Relaxed structures from a DFT study of an N vacancy near the interface of Si3N4 on GaN(1-100)

They can include metastable forms and reference structures, such as a clean host or a free molecule. Learned potentials proposed many of the starting structures, and made any amorphous part.

A periodic cell (Ga80H18N149Si50, charge -1), relaxed in HSE06:
297
Lattice="12.7344 0 0 0 10.3688 0 -0.7444 -0.0573 24.4299" pbc="T T T"
H 7.69 9.922 0.002
Ga 4.679 2.446 0.434
Ga 7.779 2.614 0.446
Ga 10.932 2.444 0.528
N 4.556 4.503 0.517
Ga 1.457 2.534 0.637
N 1.41 9.62 0.602
N 1.292 4.584 0.699
N 7.69 4.632 0.694
N 10.828 9.699 0.708
N 10.825 4.462 0.763
N 4.723 9.71 0.85
Ga 1.267 7.698 0.897
Ga 10.827 7.734 0.939
Ga 4.543 7.767 0.901
Ga 7.704 7.727 0.956
N 7.759 9.666 0.987
N 9.329 1.963 1.549
Ga 12.533 10.343 1.514
N 3.086 1.947 1.583
N 12.539 1.929 1.554
N 6.244 2.009 1.574
Ga 2.952 5.15 1.569
Ga 3.016 10.352 1.615
Ga 9.342 0.025 1.742
Ga 6.1 5.146 1.674
Ga 9.272 5.15 1.739
Ga 12.44 5.153 1.692
N 2.908 7.102 1.742
Ga 6.208 0.07 1.789
N 6.087 7.083 1.828
N 9.269 7.089 1.884
N 12.41 7.111 1.851
Ga 3.017 2.571 3.433
Ga 6.176 2.586 3.449
Ga 9.335 2.569 3.445
Ga 12.52 2.55 3.431
N 2.969 4.527 3.436
N 12.522 9.729 3.422
N 6.125 4.526 3.505
N 12.49 4.503 3.515
N 2.971 9.714 3.461
N 9.302 4.509 3.551
Ga 2.935 7.748 3.558
Ga 6.121 7.764 3.612
Ga 12.476 7.769 3.62
N 6.16 9.728 3.584
N 9.35 9.727 3.559
Ga 9.304 7.763 3.651
Ga 4.544 -0.008 4.435
N 1.398 1.943 4.366
N 4.585 1.945 4.405
N 7.755 1.946 4.412
N 10.934 1.937 4.393
Ga 1.371 5.149 4.403
Ga 4.533 5.166 4.428
Ga 1.374 10.357 4.377
Ga 10.959 10.356 4.423
Ga 7.756 -0.004 4.471
Ga 7.712 5.165 4.463
Ga 10.908 5.151 4.462
N 1.353 7.109 4.481
N 4.517 7.121 4.493
N 7.703 7.117 4.53
N 10.898 7.108 4.534
Ga 1.388 2.566 6.234
N 1.376 9.71 6.224
Ga 4.571 2.579 6.26
Ga 7.749 2.575 6.272
Ga 10.936 2.561 6.26
N 1.383 4.52 6.254
N 4.553 4.531 6.271
N 7.724 4.524 6.295
N 10.913 4.511 6.297
Ga 1.365 7.748 6.305
Ga 10.906 7.745 6.347
Ga 4.539 7.761 6.32
Ga 7.718 7.756 6.348
N 4.543 9.719 6.264
N 7.752 9.712 6.284
N 10.952 9.706 6.263
Ga 2.95 -0.016 7.178
Ga 6.148 -0.008 7.164
N -0.195 1.924 7.188
N 2.974 1.941 7.186
N 6.155 1.949 7.209
N 9.347 1.93 7.196
Ga -0.212 5.139 7.199
Ga 9.315 5.146 7.232
Ga 2.966 5.161 7.209
Ga 6.137 5.167 7.229
N 2.95 7.116 7.228
N 12.511 7.097 7.22
Ga -0.193 10.337 7.188
Ga 9.354 10.342 7.176
N 6.123 7.122 7.25
N 9.307 7.101 7.25
Ga 2.986 2.586 9.04
N -0.204 4.487 9.033
Ga -0.24 7.724 9.049
N -0.179 9.682 9.02
N 2.962 9.714 9.007
N 6.156 9.726 8.969
N 9.349 9.682 8.983
Ga -0.184 2.535 9.055
Ga 6.166 2.597 9.072
Ga 9.353 2.553 9.058
N 2.988 4.536 9.054
N 6.148 4.541 9.065
N 9.303 4.502 9.07
Ga 9.29 7.725 9.089
Ga 2.957 7.755 9.059
Ga 6.13 7.769 9.09
Ga 4.574 0.036 9.865
Ga 7.757 -0.019 9.875
Ga 10.94 10.288 9.911
N 1.424 1.906 9.998
N 7.766 1.945 9.996
N 10.957 1.876 9.976
N 4.558 1.996 10.009
Ga 1.382 5.129 9.971
Ga 10.922 5.091 9.963
Ga 4.579 5.179 10.03
N 10.899 7.046 9.95
N 1.35 7.091 9.952
N 4.533 7.133 10.003
N 7.699 7.106 10.041
Ga 1.4 10.319 9.994
Ga 7.716 5.154 10.052
N 7.763 9.681 11.636
N 4.627 9.788 11.627
N 10.956 9.58 11.684
Ga 10.994 2.453 11.844
N 10.923 4.396 11.768
N 1.407 4.456 11.787
Ga 10.845 7.636 11.783
Ga 1.295 7.722 11.765
Ga 4.484 7.83 11.828
Ga 1.47 2.515 11.853
Ga 7.809 2.588 11.868
Ga 4.574 2.663 11.888
N 7.672 4.539 11.907
N 4.616 4.607 11.887
Ga 7.656 7.757 11.911
N 1.433 9.683 11.85
Ga 6.231 0.031 12.559
Ga 9.366 10.139 12.614
N 6.186 1.957 12.653
Ga -0.218 4.956 12.74
N -0.292 6.961 12.672
N 2.836 7.067 12.71
Ga 3.14 10.328 12.748
N 9.401 1.728 12.789
N -0.077 1.842 12.777
Ga 9.343 4.952 12.795
Ga 2.947 5.144 12.774
N 9.282 6.931 12.77
Ga -0.224 10.238 12.755
N 6.016 7.361 12.939
N 3.041 1.92 12.998
Ga 6.13 5.304 13.052
H 6.178 2.138 13.657
N 3.85 9.104 14.04
H 11.952 9.84 14.13
Si 2.667 7.948 14.24
N 8.964 9.185 14.183
Si -0.287 7.437 14.345
N 9.338 3.869 14.368
N -0.231 4.036 14.386
N 3.173 4.339 14.427
Si 5.45 8.564 14.411
N 6.385 9.966 14.386
Si 9.61 2.179 14.514
Si -0.061 2.366 14.499
Si 9.281 7.533 14.453
Si 2.923 2.658 14.692
N 1.071 8.465 14.659
N 6.043 4.969 14.984
N 10.88 7.514 14.984
N 11.196 1.768 15.13
Si 7.906 10.031 15.191
N 1.437 2.077 15.454
Si 4.495 4.426 15.532
N 0.284 6.318 15.486
N 8.436 6.296 15.485
H 11.199 0.862 15.579
N 8.624 1.216 15.625
N 2.879 7.138 15.707
N 4.286 2.671 15.824
N 5.593 7.529 15.752
Si 9.202 4.668 15.854
Si -0.332 4.829 15.882
Si 6.772 6.283 16.039
H 10.927 7.269 15.966
Si 1.29 7.472 16.165
H 7.349 3.51 16.503
N 10.794 4.836 16.518
N 7.764 9.02 16.54
Si 4.199 7.118 16.723
H 6.79 8.798 16.718
N 8.294 3.542 16.882
N 4.304 5.367 16.987
Si 3.932 9.876 17.065
H 1.599 4.837 17.154
N 2.228 0.132 17.274
Si 1.61 1.739 17.251
Si 8.701 1.87 17.304
N 0.655 4.481 17.26
Si 4.447 2.338 17.508
H 9.944 9.766 17.625
N 0.843 7.966 17.691
N 6.648 6.266 17.906
N 4.882 0.76 17.997
Si 8.551 9.474 17.971
N 12.134 9.924 18.043
N 2.854 2.604 18.148
Si 10.852 5.341 18.125
N 3.812 7.997 18.14
Si 1.192 9.615 18.221
N 7.803 0.688 18.304
N 10.145 2.111 18.292
N 5.655 3.363 18.263
Si 5.399 5.13 18.274
N 10.877 7.031 18.279
N 0.243 2.001 18.355
Si 12.059 8.202 18.492
Si 11.523 1.018 18.754
Si 0.362 3.703 18.758
H 5.079 8.747 18.788
Si 6.235 0.301 18.968
N 9.331 5.128 18.982
H 2.328 6.083 19.009
N 8.501 8.113 19.04
N 6.061 9.001 19.008
Si 6.888 7.552 19.245
N 11.573 4.243 19.258
Si 9.968 3.518 19.416
Si 9.546 6.834 19.415
Si 3.403 6.967 19.451
N 4.791 5.838 19.752
Si 5.812 2.749 19.896
Si 2.762 2.872 19.867
N 1.552 4.139 19.957
H 7.466 4.402 19.951
N -0.292 8.251 20.151
N 11.009 0.437 20.4
Si 1.358 8.909 20.415
N 6.084 1.155 20.505
N 4.321 3.207 20.523
N 6.933 3.844 20.619
N 2.746 7.897 20.78
N 9.441 2.832 20.939
N 2.102 1.754 20.973
H 12.04 3.371 20.956
N 9.965 6.864 21.041
N 6.857 7.315 20.988
Si 4.788 4.742 21.113
H 10.696 6.182 21.25
Si 11.813 9.467 21.188
H 6.376 6.484 21.288
H 2.8 1.17 21.417
N -0.653 2.536 21.528
Si 1.752 4.972 21.473
Si 10.604 1.704 21.562
N 0.658 9.771 21.767
Si 8.015 3.239 21.884
N 3.354 5.185 21.866
Si 0.94 2.312 22.116
Si 5.888 1.022 22.287
N 1.168 6.375 22.374
Si 9.756 7.818 22.405
Si 6.924 8.31 22.438
H 11.555 3.909 22.473
Si 2.577 7.514 22.474
N 8.505 9.045 22.65
N 10.962 9.042 22.583
N 1.209 3.9 22.664
N 5.578 4.882 22.685
N 5.741 9.626 22.713
N 7.109 2.116 22.919
N 8.449 4.599 22.87
N 11.449 4.844 22.882
N 2.665 9.218 23.105
N 10.127 1.324 23.208
N 4.412 1.285 23.288
Si 1.183 10.085 23.344
Si 0.333 5.184 23.428
Si 4.064 5.331 23.411
Si 9.818 10.023 23.399
N 0.986 1.388 23.538
Si 7.001 5.361 23.506
Si 4.17 9.954 23.526
Si 9.944 5.156 23.589
N 3.72 6.963 23.638
N 6.875 7.057 23.637
N 9.861 6.815 23.755
H -0.006 6.827 24.075

A periodic cell (Ga80H18N149Si50, charge -2, net moment 1 μB), relaxed in HSE06:
297
Lattice="12.7344 0 0 0 10.3688 0 -0.7444 -0.0573 24.4299" pbc="T T T"
H 7.7 9.931 0
Ga 4.689 2.44 0.444
Ga 7.792 2.62 0.445
Ga 10.943 2.458 0.518
N 4.565 4.489 0.523
N 1.42 9.614 0.607
Ga 1.462 2.531 0.653
N 1.297 4.585 0.707
N 7.704 4.64 0.692
N 10.846 9.711 0.684
N 10.834 4.48 0.751
Ga 1.277 7.696 0.911
Ga 10.84 7.745 0.922
Ga 4.556 7.764 0.924
N 4.749 9.708 0.857
Ga 7.715 7.732 0.953
N 7.775 9.669 0.982
N 9.34 1.97 1.537
Ga 12.542 10.346 1.517
N 3.096 1.94 1.585
N 12.541 1.932 1.554
N 6.258 2.009 1.57
Ga 2.96 5.144 1.579
Ga 3.029 10.345 1.625
Ga 9.361 0.031 1.733
Ga 6.111 5.142 1.68
Ga 9.285 5.154 1.74
Ga 12.444 5.155 1.698
Ga 6.229 0.071 1.801
N 2.918 7.097 1.751
N 6.107 7.079 1.83
N 12.414 7.114 1.848
N 9.285 7.094 1.869
Ga 12.522 2.546 3.436
Ga 3.021 2.562 3.44
Ga 9.34 2.565 3.444
N 2.973 4.518 3.441
N 12.525 9.725 3.42
Ga 6.182 2.58 3.454
N 6.131 4.52 3.506
N 9.306 4.506 3.547
N 12.491 4.498 3.515
N 2.977 9.705 3.466
N 9.357 9.724 3.55
Ga 2.938 7.741 3.57
Ga 6.13 7.758 3.618
Ga 9.312 7.761 3.645
Ga 12.478 7.766 3.622
N 6.169 9.722 3.589
N 1.4 1.935 4.368
N 4.591 1.936 4.407
N 7.761 1.94 4.412
N 10.936 1.932 4.394
Ga 1.372 5.14 4.409
Ga 4.536 5.156 4.433
Ga 1.376 10.35 4.38
Ga 4.55 10.353 4.441
Ga 10.963 10.352 4.426
Ga 7.765 -0.009 4.474
Ga 10.91 5.144 4.467
Ga 7.717 5.157 4.468
N 1.354 7.1 4.481
N 4.525 7.111 4.493
N 7.713 7.109 4.527
N 10.9 7.101 4.533
Ga 1.385 2.554 6.24
N 1.372 9.697 6.228
Ga 10.934 2.55 6.264
Ga 4.569 2.567 6.265
Ga 7.748 2.565 6.276
N 1.379 4.508 6.26
N 4.551 4.52 6.276
N 7.722 4.513 6.299
N 10.909 4.501 6.302
Ga 1.361 7.737 6.306
Ga 4.538 7.75 6.321
Ga 7.719 7.746 6.346
Ga 10.903 7.736 6.347
N 4.542 9.707 6.269
N 7.751 9.702 6.287
N 10.948 9.695 6.265
Ga 6.146 -0.018 7.168
N -0.198 1.911 7.195
N 2.972 1.929 7.193
N 6.154 1.938 7.215
N 9.345 1.919 7.204
Ga -0.217 5.126 7.204
Ga 2.962 5.147 7.212
Ga 9.312 5.134 7.238
Ga 6.134 5.154 7.233
N 2.949 7.102 7.226
N 12.507 7.083 7.222
Ga -0.198 10.325 7.191
Ga 2.946 10.342 7.179
Ga 9.352 10.333 7.18
N 6.124 7.109 7.25
N 9.304 7.089 7.252
Ga 2.976 2.571 9.046
N -0.215 4.471 9.042
Ga -0.25 7.709 9.048
N -0.192 9.666 9.028
N 2.95 9.699 9.01
N 6.146 9.714 8.978
N 9.338 9.669 8.989
Ga -0.194 2.518 9.061
Ga 9.345 2.54 9.064
Ga 6.157 2.583 9.077
N 2.979 4.521 9.062
N 6.14 4.528 9.075
N 9.292 4.489 9.081
Ga 2.946 7.742 9.053
Ga 9.279 7.713 9.086
Ga 6.124 7.757 9.085
Ga 4.558 0.024 9.864
N 10.884 7.029 9.947
N 1.343 7.073 9.949
Ga 7.75 10.34 9.878
Ga 10.928 10.274 9.918
N 1.415 1.891 10.012
N 7.758 1.934 10.007
N 10.948 1.86 9.99
N 4.548 1.983 10.022
Ga 1.371 5.112 9.974
Ga 10.912 5.074 9.971
Ga 4.568 5.162 10.033
N 4.526 7.116 9.997
N 7.687 7.095 10.049
Ga 1.386 10.305 9.995
Ga 7.706 5.143 10.059
N 7.749 9.674 11.645
N 4.598 9.77 11.632
N 10.93 9.563 11.695
N 1.396 4.44 11.794
N 10.906 4.375 11.78
Ga 10.82 7.62 11.771
Ga 1.277 7.706 11.754
Ga 4.471 7.812 11.803
Ga 10.981 2.43 11.855
Ga 1.453 2.497 11.866
Ga 7.798 2.579 11.872
Ga 4.553 2.655 11.896
N 7.654 4.532 11.923
N 4.6 4.602 11.905
Ga 7.637 7.751 11.91
N 1.415 9.665 11.854
Ga 6.205 0.028 12.539
N -0.317 6.924 12.64
Ga 9.349 10.129 12.637
N 6.169 1.952 12.654
Ga -0.231 4.914 12.749
N 2.832 7.061 12.705
Ga 3.113 10.325 12.748
N 9.384 1.719 12.806
N -0.091 1.812 12.795
Ga 9.329 4.94 12.806
Ga 2.927 5.13 12.781
N 9.257 6.924 12.772
Ga -0.244 10.214 12.764
N 3.025 1.915 13.027
N 5.988 7.362 12.951
Ga 6.113 5.294 13.06
H 6.167 2.121 13.66
N 3.81 9.13 14.082
H 11.924 9.839 14.142
Si 2.642 7.951 14.215
N 8.921 9.176 14.211
Si -0.325 7.404 14.298
N 9.337 3.873 14.39
N -0.203 3.979 14.396
Si 9.257 7.526 14.448
Si 5.419 8.545 14.388
N 6.334 9.966 14.364
Si 9.594 2.173 14.527
Si -0.071 2.304 14.532
N 3.127 4.336 14.452
N 1.033 8.436 14.6
Si 2.882 2.646 14.723
N 6.013 4.982 15.003
N 10.86 7.501 14.958
N 11.169 1.737 15.15
Si 7.844 10.038 15.185
N 0.261 6.283 15.432
N 1.433 1.984 15.503
Si 4.463 4.438 15.537
N 8.415 6.309 15.5
N 8.569 1.228 15.619
H 11.169 0.878 15.693
N 2.844 7.162 15.699
N 4.262 2.686 15.844
N 5.512 7.514 15.751
Si 9.207 4.678 15.879
Si -0.332 4.795 15.876
Si 6.75 6.315 16.042
H 10.917 7.329 15.957
Si 1.236 7.454 16.092
H 7.351 3.516 16.452
N 10.806 4.852 16.521
N 7.582 9.035 16.523
Si 4.134 7.099 16.73
H 6.598 8.944 16.738
N 8.271 3.557 16.886
Si 4.201 10.105 16.877
N 4.256 5.368 17.018
H 1.616 4.795 17.122
N 2.458 0.017 17.261
Si 1.618 1.553 17.316
Si 8.701 1.884 17.3
N 0.662 4.478 17.257
H 9.866 9.677 17.299
Si 4.442 2.415 17.53
N 0.884 7.991 17.615
N 11.743 9.972 17.817
N 5.027 0.867 17.93
N 6.613 6.308 17.902
Si 8.548 9.453 17.854
Si 10.94 5.403 18.122
N 2.849 2.513 18.189
N 3.592 7.911 18.208
Si 2.135 9.013 18.226
N 7.857 0.663 18.305
N 10.131 2.167 18.269
N 5.654 3.42 18.274
Si 5.395 5.156 18.28
N 10.99 7.096 18.267
N 0.257 1.938 18.361
Si 12.103 8.445 18.359
Si 11.473 0.991 18.671
Si 0.385 3.649 18.737
N 9.392 5.195 18.949
H 5.012 8.828 18.94
Si 6.303 0.32 18.962
N 8.507 8.137 18.978
N 6.011 9.018 18.989
N 11.611 4.242 19.238
H 2.283 5.993 19.215
Si 6.904 7.585 19.225
Si 9.99 3.567 19.38
Si 9.624 6.908 19.353
Si 3.393 6.853 19.601
N 4.812 5.826 19.779
Si 2.768 2.829 19.9
Si 5.831 2.761 19.89
N 1.555 4.082 19.972
H 7.458 4.441 19.961
N -0.208 8.432 20.024
N 11.022 0.489 20.386
Si 1.429 8.897 20.428
N 6.107 1.163 20.486
N 4.338 3.189 20.527
N 6.93 3.87 20.623
N 9.455 2.878 20.915
H 12.083 3.366 20.922
N 2.804 7.87 20.87
N 2.134 1.731 21.03
N 10.014 6.927 20.994
N 6.869 7.348 20.965
Si 4.822 4.71 21.141
Si 11.863 9.546 21.141
H 10.722 6.22 21.198
H 6.382 6.52 21.26
H 2.846 1.203 21.521
Si 10.615 1.74 21.537
N -0.637 2.564 21.543
Si 1.766 4.946 21.481
N 0.717 9.779 21.76
Si 8.039 3.259 21.877
N 3.374 5.154 21.869
Si 0.944 2.309 22.138
Si 5.904 1.028 22.286
N 1.184 6.361 22.378
Si 9.814 7.854 22.374
Si 6.963 8.325 22.431
H 11.574 3.917 22.455
Si 2.578 7.505 22.54
N 11.01 9.087 22.545
N 8.543 9.062 22.625
N 1.233 3.893 22.689
N 5.593 4.883 22.702
N 5.766 9.633 22.706
N 7.12 2.132 22.902
N 8.464 4.622 22.861
N 11.467 4.851 22.874
N 2.68 9.207 23.146
N 10.131 1.354 23.186
N 4.423 1.281 23.28
Si 0.343 5.177 23.439
Si 4.071 5.314 23.424
Si 9.852 10.049 23.375
Si 1.195 10.082 23.359
Si 7.02 5.373 23.511
Si 4.192 9.95 23.537
N 0.975 1.38 23.553
Si 9.966 5.177 23.577
N 6.899 7.071 23.624
N 9.9 6.841 23.722
N 3.729 6.939 23.669
H 0.021 6.827 24.08

A periodic cell (Ga80H18N150Si50), relaxed in r2SCAN:
298
Lattice="12.7344 0 0 0 10.3688 0 -0.7444 -0.0573 24.4299" pbc="T T T"
H 7.727 9.927 0
Ga 4.699 2.44 0.457
Ga 10.956 2.46 0.529
Ga 7.802 2.606 0.456
N 4.569 4.486 0.53
N 1.436 9.622 0.603
Ga 1.477 2.54 0.659
N 1.304 4.585 0.693
N 7.705 4.62 0.703
N 10.854 9.713 0.686
N 10.84 4.476 0.753
Ga 1.288 7.704 0.918
Ga 10.846 7.746 0.942
Ga 4.567 7.763 0.935
N 4.749 9.705 0.854
Ga 7.725 7.728 0.974
N 7.782 9.666 0.985
N 9.354 1.963 1.54
Ga 12.552 10.348 1.522
N 3.106 1.941 1.595
N 12.556 1.933 1.554
N 6.268 2.002 1.58
Ga 2.962 5.145 1.584
Ga 3.043 10.35 1.64
Ga 9.368 0.025 1.744
Ga 6.116 5.137 1.696
Ga 12.457 5.155 1.702
Ga 6.233 0.065 1.803
Ga 9.29 5.148 1.751
N 2.925 7.097 1.752
N 6.114 7.074 1.842
N 9.295 7.088 1.884
N 12.427 7.115 1.852
Ga 12.534 2.547 3.441
Ga 3.035 2.565 3.45
N 2.981 4.519 3.442
N 12.538 9.725 3.42
Ga 6.195 2.577 3.464
Ga 9.351 2.562 3.453
N 6.139 4.515 3.515
N 12.503 4.498 3.516
N 2.99 9.705 3.471
N 9.316 4.502 3.554
Ga 2.949 7.741 3.576
Ga 6.139 7.756 3.63
Ga 12.49 7.767 3.63
N 6.181 9.719 3.59
N 9.367 9.72 3.556
Ga 9.322 7.758 3.66
N 1.412 1.935 4.368
N 4.604 1.934 4.411
N 7.774 1.935 4.417
N 10.949 1.929 4.393
Ga 1.383 5.143 4.413
Ga 4.545 5.158 4.439
Ga 10.974 10.35 4.431
Ga 1.389 10.351 4.385
Ga 4.566 10.352 4.448
Ga 10.922 5.145 4.471
Ga 7.727 5.157 4.474
N 1.365 7.101 4.484
N 4.533 7.111 4.5
N 7.721 7.107 4.536
N 10.914 7.1 4.538
Ga 7.775 10.356 4.485
Ga 1.399 2.556 6.242
N 1.388 9.699 6.226
Ga 10.947 2.549 6.267
Ga 4.586 2.568 6.27
Ga 7.763 2.562 6.283
N 1.393 4.508 6.256
N 4.563 4.519 6.275
N 7.731 4.509 6.298
N 10.922 4.499 6.299
Ga 1.375 7.74 6.313
Ga 4.55 7.75 6.331
N 4.561 9.706 6.27
N 7.764 9.7 6.296
N 10.962 9.693 6.263
Ga 7.729 7.746 6.357
Ga 10.918 7.734 6.356
N -0.185 1.91 7.187
N 2.987 1.929 7.186
N 6.168 1.934 7.217
N 9.36 1.914 7.202
Ga -0.203 5.129 7.203
Ga 9.322 5.133 7.234
Ga 2.976 5.15 7.214
Ga 6.146 5.154 7.235
N -0.212 7.083 7.223
N 2.959 7.103 7.23
Ga -0.185 10.324 7.192
Ga 2.966 10.342 7.18
Ga 6.159 10.347 7.184
Ga 9.37 10.328 7.191
N 6.133 7.109 7.258
N 9.315 7.086 7.25
Ga 2.994 2.574 9.041
N -0.197 4.471 9.033
N -0.17 9.663 9.015
N 2.979 9.702 9
N 6.162 9.714 8.995
N 9.364 9.666 8.998
Ga -0.179 2.521 9.055
Ga 9.365 2.531 9.066
Ga 6.174 2.578 9.08
N 2.997 4.522 9.055
N 6.151 4.522 9.069
N 9.299 4.479 9.065
Ga -0.227 7.708 9.057
Ga 2.952 7.747 9.063
Ga 9.295 7.712 9.088
Ga 6.134 7.759 9.098
Ga 4.57 0.011 9.896
Ga 10.92 5.068 9.947
N 10.897 7.017 9.931
Ga 7.775 10.332 9.892
Ga 10.966 10.254 9.945
N 10.968 1.846 9.98
N 1.429 1.904 9.987
N 7.776 1.928 10.006
N 4.564 1.974 10.019
Ga 1.391 5.122 9.97
Ga 7.718 5.141 10.048
Ga 4.581 5.164 10.028
N 1.361 7.078 9.968
N 4.533 7.115 10.003
N 7.7 7.093 10.049
Ga 1.408 10.318 9.976
N 10.906 4.35 11.745
N 10.99 9.538 11.717
N 7.784 9.675 11.662
N 4.619 9.753 11.673
Ga 11.015 2.399 11.847
Ga 1.466 2.486 11.846
N 1.418 4.435 11.785
Ga 10.842 7.614 11.756
Ga 1.293 7.744 11.795
Ga 4.453 7.79 11.818
N 1.465 9.706 11.791
Ga 7.819 2.575 11.867
Ga 4.577 2.654 11.881
N 7.665 4.529 11.907
N 4.611 4.603 11.898
Ga 7.652 7.754 11.91
Ga 6.237 0.031 12.548
N -0.323 6.917 12.633
N 6.191 1.955 12.653
Ga -0.23 4.966 12.663
Ga 9.412 10.112 12.651
N 9.407 1.71 12.809
N -0.056 1.794 12.798
Ga 9.346 4.942 12.77
Ga 2.937 5.169 12.772
N 9.274 6.92 12.774
N 2.836 7.084 12.77
Ga 3.121 10.29 12.782
N 5.995 7.362 12.946
Ga -0.131 10.123 12.932
N 3.052 1.906 12.996
Ga 6.127 5.297 13.04
H 6.179 2.127 13.66
N 3.774 9.126 14.208
N 8.915 9.177 14.226
H 11.626 10.057 14.15
N -0.328 4.03 14.307
Si -0.262 7.527 14.286
Si 2.507 8.011 14.315
N 0.954 8.687 14.261
N 9.289 3.882 14.368
N 3.16 4.349 14.434
Si 9.291 7.536 14.439
Si 5.401 8.555 14.357
N 6.323 9.973 14.385
Si 9.585 2.191 14.517
Si -0.106 2.374 14.468
Si 2.934 2.654 14.638
N 10.9 7.552 14.949
N 6.034 5.001 15.003
N 11.166 1.838 15.194
Si 7.834 10.037 15.189
N 0.301 6.32 15.31
N 1.412 2.197 15.424
Si 4.491 4.424 15.517
N 8.42 6.338 15.505
H 11.173 0.892 15.563
N 8.574 1.226 15.633
Si -0.442 4.892 15.716
N 5.523 7.565 15.742
N 4.299 2.652 15.796
Si 9.151 4.698 15.833
N 2.712 7.129 15.786
Si 6.751 6.335 16.032
H 10.958 7.531 15.961
H 7.323 3.539 16.495
N 10.77 4.904 16.487
Si 1.285 6.676 16.591
N 7.628 9.058 16.569
Si 4.145 7.127 16.665
H 6.644 8.871 16.733
N 2.252 0.086 16.846
H 1.651 4.363 16.768
N 8.262 3.574 16.892
N 4.244 5.381 16.979
Si 1.644 1.723 17.128
N 0.813 4.817 17.156
Si 8.662 1.895 17.293
Si 4.446 2.251 17.457
N 0.71 7.91 17.569
H 9.892 9.756 17.557
Si 1.065 9.604 17.727
N 6.604 6.28 17.895
Si 8.514 9.478 17.945
N 12.098 9.972 17.909
N 4.789 0.613 18.03
N 2.858 2.531 18.117
Si 10.794 5.418 18.089
N 3.86 8.112 18.07
Si 3.441 9.847 18.083
N 0.253 2.134 18.181
N 5.631 3.311 18.226
Si 5.367 5.113 18.238
N 7.752 0.688 18.32
N 10.132 2.148 18.262
N 10.837 7.102 18.294
Si 12.037 8.248 18.489
Si 11.551 1.095 18.667
Si 0.424 3.827 18.68
H 2.364 6.229 18.813
Si 6.215 0.295 19.038
N 9.318 5.159 18.976
N 8.431 8.108 18.983
N 11.615 4.331 19.153
N 2.057 9.812 19.166
Si 6.832 7.528 19.284
Si 9.997 3.557 19.384
Si 9.503 6.877 19.413
Si 3.444 7.032 19.409
N 6.023 9.029 19.431
N 4.76 5.869 19.703
Si 2.774 2.912 19.843
Si 5.813 2.796 19.897
N 1.604 4.225 19.893
H 7.522 4.378 19.881
N -0.178 8.372 20.09
H 5.332 8.973 20.175
N 11.075 0.486 20.327
N 6.025 1.202 20.508
N 4.326 3.289 20.488
Si 1.467 8.939 20.488
N 6.975 3.865 20.578
N 2.813 7.846 20.799
N 9.482 2.878 20.91
N 2.12 1.836 20.978
H 12.09 3.426 20.963
N 9.966 6.904 21.021
N 6.871 7.234 21.01
Si 4.789 4.816 21.116
H 10.681 6.197 21.218
Si 11.876 9.536 21.164
H 7.013 6.277 21.296
H 2.797 1.196 21.374
Si 10.64 1.739 21.526
N -0.615 2.565 21.493
Si 1.762 5.017 21.466
N 0.707 9.805 21.786
Si 8.047 3.263 21.869
N 3.361 5.222 21.883
Si 0.962 2.346 22.133
Si 5.902 1.035 22.298
N 1.168 6.421 22.357
Si 9.79 7.852 22.398
Si 6.942 8.283 22.447
H 11.561 3.918 22.483
Si 2.626 7.486 22.505
N 10.984 9.089 22.526
N 1.209 3.945 22.642
N 8.518 9.054 22.642
N 5.59 4.865 22.687
N 5.748 9.608 22.665
N 7.139 2.126 22.897
N 8.459 4.63 22.854
N 11.455 4.867 22.856
N 2.699 9.212 23.096
N 10.16 1.35 23.17
N 4.441 1.281 23.299
Si 0.333 5.222 23.43
Si 4.083 5.312 23.436
Si 1.22 10.101 23.369
Si 9.84 10.052 23.381
N 1.016 1.411 23.543
Si 7.002 5.35 23.53
Si 4.196 9.945 23.532
Si 9.96 5.18 23.586
N 9.91 6.844 23.74
N 3.753 6.948 23.675
N 6.905 7.048 23.654
H 0.019 6.805 24.103
